| crystal | symmetry | case | functional | remark | result |
|---|---|---|---|---|---|
| diamond cubic Si | Fd-3m | As on Si's site next to interstitial Cl, charge 0, Cs symmetry, local vibrational mode: the only one, mainly a stretch of Si-Cl | r²SCAN | - | isotope shift of the harmonic wavenumber (³⁷Cl in place of ³⁵Cl at the defect's Cl) -5.6 cm-1; Δω_harm (²⁸Si→³⁰Si, one Si at 2.06 Å from defect Cl) -7.6 cm^-1 |
| β-Ga2O3 | - | nearest-neighbor C(O)–C(O) pair, charge +2, at a 3-fold site of O, C1 symmetry, local vibrational mode: the only one, mainly a stretch of C-C | r²SCAN | its lab check passed, but had no case like this | Δω_harm (¹²C→¹³C at both defect C atoms) -75.6 cm^-1 |
| 4H-CSi | P63mc, #186 | nearest-neighbor H(i)–P(C) pair, 4H polytype, charge 0, Cs symmetry, local vibrational mode: the highest of 3, mainly a stretch of Si-H | r²SCAN | - | Δω_harm (H→D at the defect) -572.4 cm^-1; harmonic H/D frequency ratio with the defect's H replaced by D 1.398 |
| wurtzite GaN | P63mc | Be on Ga's site next to interstitial H, charge 0, C3v symmetry, local vibrational mode: the 2nd highest of 5, shared by the defect's H and Be, 2-fold degenerate | r²SCAN | - | Δω_harm (H→D at the defect) -34.0 cm^-1; harmonic H/D frequency ratio with the defect's H replaced by D 1.043 |
| alpha-quartz O2Si | P3221, #154 | nearest-neighbor H(i)–C(Si) pair, charge -1, C1 symmetry, local vibrational mode: the 5th highest of 6, mainly a stretch of O-C, in a phonon gap | r²SCAN | its lab check passed, but had no case like this | ¹²C→¹³C isotope shift of the harmonic frequency for the defect's C atom -10.8 cm^-1; harmonic wavenumber shift Δν for ¹⁸O-for-¹⁶O substitution at one oxygen atom 1.41 Å from the defect's carbon -22.0 cm^-1 |
| GaInO4Zn | P2/m, #10 | nearest-neighbor Si(Ga)–Si(Ga) pair, Ga and Zn ordered in rows, charge +2, Ci but nearly C2h symmetry, local vibrational mode: the 7th highest of 8 | r²SCAN | its lab check passed, but had no case like this | harmonic isotope shift for ²⁸Si → ³⁰Si at both Si atoms of the defect -4.1 cm^-1 |
| HfO2 | Pca21 | C on O's site next to interstitial H, charge -1, at a 4-fold site of O, C1 symmetry, local vibrational mode: the highest of 3, mainly a stretch of C-H | r²SCAN | - | Δω_harm (H→D at the defect) -789.9 cm^-1; harmonic H/D frequency ratio with the defect's H replaced by D 1.360; ¹²C→¹³C isotope shift of the harmonic frequency for the defect's C atom -8.8 cm^-1 |
| zinc-blende GaAs | F-43m | interstitial H next to interstitial H, charge 0, Cs but nearly D2d symmetry, local vibrational mode: the 3rd highest of 4, mainly a rattling of the whole H2 molecule | r²SCAN | - | deuterium isotope shift of the vibrational frequency in the harmonic approximation (both defect H atoms replaced by D) -205.3 cm^-1; harmonic frequency ratio r = ω(H,H)/ω(D,D) for the doubly deuterated defect 1.407 |
| diamond-cubic Ge | Fd-3m, #227 | H(i), at the measured lattice, charge +1, D3d symmetry, local vibrational mode: the highest of 2, an asymmetric Ge-H-Ge stretch | r²SCAN | rough, as the stretch pulls hard on its neighbours | Δω_harm (H→D at the defect) -566.8 cm^-1; harmonic H/D frequency ratio with the defect's H replaced by D 1.410 |
| bixbyite In2O3 | - | nearest-neighbor C(O)–Al(In) pair, charge +2, C1 symmetry, local vibrational mode: the highest of 7 | r²SCAN | its lab check passed, but had no case like this; the structure may be metastable in r2SCAN | ¹²C→¹³C isotope shift of the harmonic frequency for the defect's C atom -33.4 cm^-1 |
| α-Al2O3 | R-3c, #167 | nearest-neighbor Si(Al)–C(Al) pair, charge 0, C3 symmetry, local vibrational mode: the only one | r²SCAN | its lab check passed, but had no case like this | ¹²C→¹³C isotope shift of the harmonic frequency for the defect's C atom -28.3 cm^-1 |
| sinoite (N2OSi2) | - | B(Si), charge -1, C1 symmetry, local vibrational mode: the 2nd highest of 3, mostly of atoms other than the defect's B, in a phonon gap | r²SCAN | its lab check passed, but had no case like this | Δω_harm (¹¹B→¹⁰B at defect B) 5.5 cm^-1 |